DFT results

Compound & System & Theory & Remark & Average high-frequency dielectric constant ε$_∞$ \\
\hline
Hf$_{0.5}$Zr$_{0.5}$O$_2$:B (Pca2₁, 12.5% cation-site substitution, 3.12% of O sites vacant for charge balance) & fully relaxed, single Hf$_{14}$Zr$_{14}$B$_4$O$_{62}$ SQS & LDA & not checked against measurements & 4.93 \\
monoclinic HfO$_2$, space group P21/c, with Lu on 12.5% and Ta on 12.5% of cation sites & fully relaxed, single Hf$_{24}$Lu$_4$Ta$_4$O$_{64}$ SQS & HSE06 & not checked against measurements & 4.31 \\
vacancy-compensated ZrO$_2$:La (space group P42/nmc, 12.5 at.% La on a cation basis, 3.12% of O sites empty, dopants successively filling neighboring cation planes ⊥ b of the polar phase) & fully relaxed Zr$_{28}$La$_4$O$_{62}$ supercell & r2SCAN & not checked against measurements; the tetragonal cell is distorted, and is tetragonal only on average & 4.96 \\
tetragonal (P42/nmc) HfO2 with Si on 6.25% of the cation sites & clamped to the polar phase's (001) plane at -2% biaxial strain, in its own lowest orientation, one quasi-random Hf30Si2O64 cell & PBEsol & not checked against measurements; the tetragonal cell is distorted, and is tetragonal only on average & 4.98 \\
HfO$_2$ with the monoclinic P21/c structure and 25% cationic substitution by Ge & fully relaxed, single Hf$_{24}$Ge$_8$O$_{64}$ SQS & r2SCAN+rVV10 & not checked against measurements; the monoclinic phase is strongly distorted & 4.52 \\
tetragonal ZrO$_2$:Ga,Ta (P42/nmc, 6.25% Ga and 6.25% Ta relative to all cations) & fully relaxed, single Zr$_{28}$Ga$_2$Ta$_2$O$_{64}$ SQS & r2SCAN & not checked against measurements; the tetragonal cell is distorted, and is tetragonal only on average; the cell is held, and may deform if free & 5.01 \\
monoclinic ZrO$_2$ of space group P21/c doped with Nb at a 12.5% cation-site fraction and N at a 6.25% anion-site fraction & fully relaxed, single Zr$_{28}$Nb$_4$O$_{60}$N$_4$ SQS & PBEsol & not checked against measurements & 5.80 \\
tetragonal (P42/nmc) ZrO2 with Ba on 3.12% of the cation sites and Ta on 6.25% of the cation sites & stress-free, one quasi-random Zr29Ta2BaO64 cell & LDA & not checked against measurements & 5.58 \\
O-deficient t-HfO$_2$ (P42/nmc) with 1.56% of O sites vacant and uncompensated & sharing the in-plane lattice of the polar phase's (111) film at 0% biaxial strain, in the orientation where its own energy is lowest, Hf$_{32}$O$_{63}$ computational cell & r2SCAN+rVV10 & not checked against measurements & 4.91 \\
tetragonal P42/nmc ZrO$_2$ with Y substituting 6.25% of the cation sites and F substituting 3.12% of the anion sites & fully relaxed, single Zr$_{30}$Y$_2$O$_{62}$F$_2$ SQS & r2SCAN & not checked against measurements & 4.94 \\
orthorhombic Pca2_1 Hf$_{0.5}$Zr$_{0.5}$O$_2$ with Al and Sc on 6.25% and 6.25% of the cation sites and compensating V_O on 3.12% of the O sites & fully relaxed, single Hf$_{14}$Zr$_{14}$Al$_2$Sc$_2$O$_{62}$ SQS & HSE06 & not checked against measurements; a more distorted form of the stress-free polar phase is lower & 4.42 \\
tetragonal P42/nmc ZrO$_2$ with La substituting 3.12% of the cation sites and Cl substituting 1.56% of the anion sites & fully relaxed, single Zr$_{31}$LaO$_{63}$Cl SQS & LDA & not checked against measurements; the tetragonal cell is distorted, and is tetragonal only on average & 5.55 \\
monoclinic ZrO$_2$, space group P21/c, with Y on 6.25% and Nb on 6.25% of cation sites & fully relaxed, single Zr$_{28}$Y$_2$Nb$_2$O$_{64}$ SQS & r2SCAN+rVV10 & not checked against measurements & 4.94 \\
HfO$_2$ with the monoclinic P21/c structure and 25% cationic substitution by Ti & fully relaxed, single Hf$_{24}$Ti$_8$O$_{64}$ SQS & LDA & not checked against measurements & 5.57 \\
polar orthorhombic (Pca21) HfO2 with Al on 6.25% of the cation sites and Ta on 6.25% of the cation sites & stress-free, one quasi-random Hf28Al2Ta2O64 cell & HSE06 & not checked against measurements & 4.41 \\
orthorhombic Pca2_1 Hf$_{0.5}$Zr$_{0.5}$O$_2$ with Gd and Ga on 6.25% and 6.25% of the cation sites and compensating V_O on 3.12% of the O sites & fully relaxed, single Hf$_{14}$Zr$_{14}$Gd$_2$Ga$_2$O$_{62}$ SQS & PBEsol & not checked against measurements & 5.19 \\